HISS gives a C dangling bond (backed by three Si) near the interface of SiO2 on the polar faces of 4H-SiC (model 3) (0.9 Å into the 4H-SiC from interface 2, the C face, (000-1), of 4H-SiC against SiO2) (remark: one site in one model; the same calculation in HSE06 failed its lab check) a transition level above valence band of 4H-SiC (0/-1) of 2.37 eV.